Calculated properties

Ba2 Fe1 O6 Ti1 in #225, neutral V_Ti, 40 atoms/cell by r²SCAN => mean outward shift of the defect site's first shell of neighbours 0.238 Å, largest shift of a host atom 0.238 Å
Cd4 Hg2 Se1 Te5 in #156, neutral V_Te (site 1 of 5), 36-site supercell, all Δμ = 0 relative to the elemental phases by PBEsol => formation energy 1.4 eV